We ran HSE06 on La4GeTeSe2 (I4/mmm, tetragonal) and found that its density of electronic states g(E) within roughly 0.2 eV on either side of the Fermi level is 0.315 states/eV per atom.
We ran LAK on Ta3Sb4 (I4/mmm) and found that its density of electronic states g(E) within roughly 0.2 eV on either side of the Fermi level is 0.426 states/eV per atom.
We ran mBEEF on Ti2W2Cu3 (P3m1, trigonal) and found that its density of electronic states g(E) within roughly 0.2 eV on either side of the Fermi level is 0.791 states/eV per atom.
We ran r²SCAN on CoPb2 (C2/m, monoclinic) and found that its density of electronic states g(E) within roughly 0.2 eV on either side of the Fermi level is 0.526 states/eV per atom, its spin polarization near the Fermi level is -28.31 % and its highest spin moment of any atom is 1.621 μB.
We ran HLE17 on Ti4Co (Ibam, orthorhombic) and found that its density of electronic states g(E) within roughly 0.2 eV on either side of the Fermi level is 1.450 states/eV per atom.
When Rb2Sc2Sb2S (I4/mmm, tetragonal) (in the Rb2Sc2Bi2S lattice) is calculated with HSE06, the density of electronic states g(E) within roughly 0.2 eV on either side of the Fermi level is 0.131 states/eV per atom.
We ran LDA on AgCu5P (P4/mmm) (+2.4% biaxial strain in the (100) plane) and found that its density of electronic states g(E) within roughly 0.2 eV on either side of the Fermi level is 0.345 states/eV per atom.
We ran GGA-PBEsol on Hf6VSb2 (P-62m) and found that its density of electronic states g(E) within roughly 0.2 eV on either side of the Fermi level is 0.768 states/eV per atom.
We ran v2-sregTM on CrFe5Pd2 (I4/mmm, tetragonal) (remark: doubtful) and found that its density of electronic states g(E) within roughly 0.2 eV on either side of the Fermi level is 0.858 states/eV per atom, its spin polarization near the Fermi level is -29.64 % and its highest spin moment of any atom is 2.446 μB.
We ran GGA-PBEsol on AuIn4P2 (C2/m, monoclinic) (in the AuSn4P2 lattice) and found that its density of electronic states g(E) within roughly 0.2 eV on either side of the Fermi level is 0.399 states/eV per atom.
When TiPtAl2 (P21/m, monoclinic) is calculated with GGA-PBEsol, the density of electronic states g(E) within roughly 0.2 eV on either side of the Fermi level is 0.552 states/eV per atom.
When ZrV2C2 (Immm, orthorhombic) is calculated with r2SCAN+rVV10, the density of electronic states g(E) within roughly 0.2 eV on either side of the Fermi level is 0.366 states/eV per atom.